formula; space group; case; functional; remark; result
the reaction HfN* → Hf* + N* on Hf/N-terminated HfN(100); -; -; rev-vdW-DF2; the program warned about an electronic state; "breaking Hf-N bond distance at the TS 2.97 Å; ν_imag of the transition state (magnitude, slab frozen) 41 cm^-1; net atomic Bader charges summed over the adsorbate in the transition state -0.94 e; ΔZPE‡ (forward) -0.03 eV"
alpha-Al2O3; -; W incorporated on the Al sublattice (WAl), charge +3, no free-carrier scattering, 1e20 defects/cm³, 300 K, relaxation-time approximation; PBEsol (partly with r2SCAN force constants) + T-matrix and Boltzmann transport; "the same calculation in r2SCAN missed its lab check on dopants that give free carriers; the defect's scattering is probably a little low"; "frequency below which phonons carry 50% of the heat 5.0 THz; phonon mean free path at 50% cumulative thermal conductivity 25 nm"
V_O defect in amorphous In-Zn oxide, In/Zn = 1/5; -; mean over samples; HSE06 + transition-state theory with r2SCAN prefactors; "a learned potential made the glass; not checked against measurements"; "log₁₀(D / cm² s⁻¹) in charge state +2 at 100 °C -18.3; log₁₀(D / cm² s⁻¹) in charge state +2 at 200 °C -14.7; log₁₀(D / cm² s⁻¹) in charge state +2 at 300 °C -12.3; log₁₀(D / cm² s⁻¹) in charge state +2 at 400 °C -10.6"
Al3Ti; I4/mmm; Cu incorporated on the Al sublattice (CuAl), the 4d Al site, D022 structure; r2SCAN meta-GGA; not checked against measurements; "formation energy above that of the most favorable Cu site, at the Al-rich extreme where the formation energy of a native defect falls to zero 1.07 eV; formation energy above that of the most favorable Cu site, at the Ti-rich extreme where the formation energy of a native defect falls to zero 0.00 eV; ΔE_f relative to the most stable Cu site (midpoint chemical potentials) 0.00 eV"
threefold-coordinated N with a dangling bond (bonded to three Ga) near the Al2O3/GaN(0001) interface; -; 1.1 Å into the GaN from interface 2, the N face, (000-1), of GaN against Al2O3, total charge +1, reaction: among the atoms of N-H + H on an anion, a step that breaks N-H and O-H and forms N-H, Al-O and O-H; HISS; "one path at one site in one model; a more direct path may be much lower; the reactants have a lower arrangement; not checked against measurements"; E_a (forward) 1.03 eV
an isolated pair of neutral C and Ne atoms; -; lowest electronic state found, relative to the separate atoms; scalar-relativistic CCSD(T); not checked against measurements; "pair interaction energy at an interatomic distance of 0.7 Å 54.27 eV; pair interaction energy at an interatomic distance of 0.8 Å 31.31 eV; pair interaction energy at an interatomic distance of 0.9 Å 18.77 eV; pair interaction energy at an interatomic distance of 1 Å 11.76 eV; pair interaction energy at an interatomic distance of 1.1 Å 7.734 eV; pair interaction energy at an interatomic distance of 1.2 Å 5.303 eV"
bare Mo(110); -; "bis(acetylacetonato)dioxomolybdenum adsorbed on a full inhibitor layer of aniline (bound by aniline → C6H6N* + ½ H2; 2.6 per nm²), less one molecule per cell,, 1.54 nm² cell"; transition-state theory on optB88-vdW//r2SCAN+rVV10; "not checked against measurements; with estimated vibrations"; "activation energy of non-dissociative desorption at 250 °C (Arrhenius) 5.21 eV; log10 k_des (k_des in s⁻¹) for desorption of the intact molecule at 150 °C -39.8; log10 k_des (k_des in s⁻¹) for desorption of the intact molecule at 250 °C -28.0; log10 k_des (k_des in s⁻¹) for desorption of the intact molecule at 350 °C -19.9"
single gas-phase pair of neutral O and Cd atoms; -; lowest electronic state found, relative to the separate atoms; scalar-relativistic Hartree-Fock; not checked against measurements; "pair interaction energy at an interatomic distance of 1.1 Å 36.94 eV; pair interaction energy at an interatomic distance of 1.2 Å 23.52 eV; pair interaction energy at an interatomic distance of 1.3 Å 14.94 eV; pair interaction energy at an interatomic distance of 1.4 Å 9.300 eV; pair interaction energy at an interatomic distance of 1.5 Å 5.671 eV; pair interaction energy at an interatomic distance of 1.6 Å 3.405 eV"
the gas-phase dissociative electron attachment e⁻ + InF(OH)2 → In(OH)2⁻ + F; -; -; PBE0-D3(BJ)//ωB97X-D3(BJ); not checked against measurements; thermodynamic threshold (T = 0 K) 2.14 eV
gaseous SbFBr⁺; -; singlet, cation of: bromofluoroantimony; ωB97X-D3(BJ); -; "ω_harm (mode 1 of 3, numbered by increasing wavenumber) 174 cm^-1; ω_harm (mode 2 of 3, numbered by increasing wavenumber) 334 cm^-1; ω_harm (mode 3 of 3, numbered by increasing wavenumber) 714 cm^-1"
OH-terminated α-cristobalite SiO2(101) with 4.9 OH nm⁻² as single silanols; -; reaction O-H* + TiBr4 → O-TiBr3* + HBr (first ligand exchange), 1.63 nm² cell; r2SCAN+rVV10; not checked against measurements; "initial-state adsorption energy ΔE_ads (negative if energetically favourable) -0.69 eV; energy of reaction ΔE_r (reactants and products both separated) -0.24 eV; reaction energy from isolated reactants to adsorbed products (before desorption) -0.66 eV; desorption energy E_des of the gaseous product 0.43 eV"
P substituting for Co at the Σ5 (310)[001] symmetric tilt grain boundary in fluorite CoSi2; -; 1.12 solute atoms per nm²; DFT (PBEsol); "not checked against measurements; a lower structure may exist"; E_seg at the most stable site vs. the same site type in bulk CoSi2 (negative if bound) -0.57 eV
decomposition of surface-bound CH2C(O)CHCO to surface-bound CHC(O)CHCO and hydrogen adatom on Co(0001); -; -; optB88-vdW//rev-vdW-DF2; not checked against measurements; energy of reaction with all species adsorbed separately 0.36 eV
amorphous phase of In-Ga-Zn-O with 1:4:1 cation stoichiometry; -; "H atom (neighbours Ga at 1.60 Å (which has 4 O), Ga at 2.09 Å (4 O); nearest O at 2.40 and 2.50 Å) at an O vacancy holding one H (charge +1; as H on metal; the missing O was bonded to 3 Ga; nearest metals Ga at 1.8 Å, Ga at 2.0 Å, Ga at 2.2 Å, Ga at 3.1 Å and Zn at 3.1 Å)"; r2SCAN meta-GGA; "such values missed their lab check, which had only other elements; a learned potential made the glass"; "nuclear quadrupole coupling constant C_Q of ²H 0.079 MHz; EFG tensor asymmetry 0.10"
pristine InP(110); -; "O atom (in ClMoO2; bonded to Mo, and to In of the surface; one of 2 alike) of the adsorbed product of the step MoO2Cl2 → MoO2Cl* + Cl*, coverage 0.68 per nm²"; r2SCAN+rVV10; the product may have lower forms; "r(O-Mo) 1.72 Å; adsorbate–surface O–In bond length 2.39 Å; height above the topmost non-hydrogen atom of the adsorbate-free surface 0.9 Å"
H-covered Si0.5Ge0.5(100)-(2×1) in which both atoms of every dimer carry one H each; -; reaction Ge-H* + SiH2Cl2 → Ge-SiH2Cl* + HCl, 1.22 nm² cell, gas at 10 Pa; transition-state theory on ωB97M-V//r2SCAN+rVV10; "r2SCAN+rVV10 missed its lab check on sticking probabilities; one random arrangement of the alloy; with estimated vibrations"; log10 of the forward rate constant from the adsorbed state (s⁻¹) at 250 °C -5.8
conversion of [Zn(H2O)6]²⁺ to dissolved [Zn(C6H4O2)(H2O)4] in water with uptake of one C6H4O2²⁻ and loss of 2 H2O; -; ligand, in any protonation state: catecholate; ωB97M-V/C-PCM//B3LYP-D4 with no outer waters; the same calculation in ωB97M-V/SMD missed its lab check; log10 of the complex formation constant at 25 °C 32.9
amorphous phase of In-Ga-Zn-O with 5:1:6 cation stoichiometry; -; "O atom (bonded to 2 In and 1 Zn; 2.64 Å from the defect) at an O vacancy (charge 0; the missing O was bonded to 2 In and 2 Zn; nearest metals In at 1.6 Å, Zn at 1.8 Å, Zn at 2.1 Å, In at 2.3 Å and Ga at 3.7 Å)"; r2SCAN meta-GGA; "such values missed their lab check; a learned potential made the glass"; "¹⁷O quadrupolar coupling constant C_Q 5.42 MHz; EFG tensor asymmetry 0.56"
Si(100)-(2×1), with one OH and one H on each dimer, and every OH on the same side of the row; -; "band of the symmetric Si-C stretch of CH3 bonded to Si (mixed with the symmetric Si-O stretch of O bonded to two Si; rock of CH3 bonded to Si; one mode per cell) at the reacting site after the step O-H* + SiMe3(NMe2) → O-SiMe3* + HNMe2, 1.2 nm² cell"; rev-vdW-DF2; the product may have lower forms; ⟨d⟩ of the stretching bonds 1.872 Å
one Au atom on free-standing monolayer 1H-MoS2 with a 21.8° tilt boundary of pentagons and heptagons, with Mo-Mo bonds; -; -; rev-vdW-DF2 on r2SCAN+rVV10 geometries; the same calculation in r2SCAN+rVV10 missed its lab check; "adsorption energy at the most stable site, relative to the isolated atom (positive = bound) 2.26 eV; transition-state energy relative to the isolated atom, for passage through the sheet -0.13 eV; lowest-energy-site energy with respect to an adatom on the pristine monolayer -1.36 eV; transition-state energy for passing through the sheet, relative to an adatom on the pristine sheet 0.77 eV"
dissociation step *CH3NH → *CH3 + *NH on the (10-11) facet of Ru; -; -; harmonic transition-state theory on r2SCAN+rVV10//rev-vdW-DF2; the same calculation in rev-vdW-DF2 missed its lab check on barriers; "log10 of the forward rate coefficient in s⁻¹ at 200 °C 0.8; log10 of the forward rate coefficient in s⁻¹ at 300 °C 3.0; log10 of the forward rate coefficient in s⁻¹ at 400 °C 4.6; log10(k_rev/s⁻¹) at 300 °C, per site at unit coverages -8.6"
TaN; P-6m2; vacancy-mediated migration of Ni, on Ta's site, paired with a vacancy of Ta, rich limits set by the pure elements or spontaneous vacancies, ignoring other compounds; PBEsol on r2SCAN geometries; "the same calculation in r2SCAN missed its lab check; a lower path may be missing; diffusion in real samples may be far faster"; "Q with thermal equilibrium vacancies (Ta-rich limit) 6.26 eV; Q with thermal equilibrium vacancies (N-rich limit) 3.60 eV"
SiH2F(ads) → SiH2(ads) + F(ads) on tetragonal MoSi2(110) (Mo/Si termination); -; -; rev-vdW-DF2; this method missed its lab check; barrier height from the adsorbed reactant to the transition state 0.89 eV
cubic SrTiO3; -; In incorporated on the Ti sublattice (InTi); DD-RSH-CAM; this charge state isn't settled; "d_NN(In–O) at q = +1 1.99 Å; Δr(In) from the lattice site, q = +1 0.20 Å; d_NN(In–O) at q = 0 2.08 Å; Δr(In) from the lattice site, q = 0 0.04 Å; d_NN(In–O) at q = -1 2.09 Å; Δr(In) from the lattice site, q = -1 0.00 Å"